{"compound": "Cr2Mn2Fe2GeSi", "space_group": "P-4m2", "method": "r²SCAN", "volume [Å³ per atom]": 13.0}